Within SevenNet-l3i5+D3(BJ) (machine-learned potential), LiGaO2 (P4/mmm) (uniaxial strain ε = +0.8% along [001]) (remark: without LO-TO splitting) is found to have a highest optical phonon frequency at Γ of 615 cm-1.